Calculated properties

- t-phase HfO2 (P42/nmc) with 6.25% Sc (cation-site basis) and 1.56% compensating O vacancies (O-site basis), epitaxially strained to the (111) plane of the polar phase at -2% biaxial strain, in its own lowest-energy orientation, single Hf30Sc2O63 SQS: DFT-PBEsol (remark: not checked against measurements; the tetragonal cell is distorted, and is tetragonal only on average) ε∞ (mean) 5.08
- t-phase HfO2 (P42/nmc) with 6.25% In (cation-site basis) and 1.56% compensating O vacancies (O-site basis), epitaxially strained to the (111) plane of the polar phase at -2% biaxial strain, in its own lowest-energy orientation, single Hf30In2O63 SQS: DFT-PBEsol (remark: not checked against measurements; the tetragonal cell is distorted, and is tetragonal only on average) ε∞ (mean) 4.97
- polar Pca2₁ ZrO2 containing Sm on 6.25% of cation sites together with compensating O-site vacancies on 1.56% of O sites, σ = 0, single SQS configuration, Zr30Sm2O63: DFT-HSE06 (remark: not checked against measurements) ε∞ (mean) 4.62
- t-phase Hf0.5Zr0.5O2 (P42/nmc) with 12.5% La (cation-site basis) and 3.12% compensating O vacancies (O-site basis), epitaxially strained to the (001) plane of the polar phase at +2% biaxial strain, in its own lowest-energy orientation, single Hf14Zr14La4O62 SQS: DFT-r2SCAN (remark: not checked against measurements; the tetragonal cell is distorted, and is tetragonal only on average) ε∞ (mean) 4.75
- sub-stoichiometric tetragonal Hf0.5Zr0.5O2 (P42/nmc) with 1.56% uncompensated vacancies on O sites, epitaxially strained to the (001) plane of the polar phase at 0% biaxial strain, in its own lowest-energy orientation, single Hf16Zr16O63 SQS: r2SCAN+rVV10 (remark: not checked against measurements) ε∞ (mean) 5.09
- ZrO2:La,Ge (P21/c monoclinic), La on 12.5% and Ge on 6.25% of cation sites, compensating vacancies on 3.12% of O sites, σ = 0, single SQS configuration, Zr26La4Ge2O62: DFT (LDA) (remark: not checked against measurements) ε∞ (mean) 5.17
- P21/c monoclinic phase of Hf0.5Zr0.5O2 with Bi dopants at 18.8% of cation sites and charge-neutralizing O vacancies at 4.69% of sites, σ = 0, single SQS configuration, Hf13Zr13Bi6O61: DFT-HSE06 (remark: not checked against measurements) ε∞ (mean) 4.60
- tetragonal (P42/nmc) Hf0.5Zr0.5O2 co-doped with La on 3.12% and Y on 3.12% of the cation sites, with compensating vacancies on 1.56% of the O sites, σ = 0, single SQS configuration, Hf15Zr15LaYO63: r2SCAN+rVV10 (remark: not checked against measurements; the tetragonal cell is distorted, and is tetragonal only on average; the cell is held, and may deform if free) ε∞ (mean) 4.86